DFT results

crystal	space group	case	method	remark	result
VMn2Si	P4/mmm	+3% biaxial strain in the (001) plane	r2SCAN	doubtful	theoretical electronic band gap 0.00 eV
Ni2BiSbAs2	P21	-	r2SCAN	-	V/N 18.7 Å³ per atom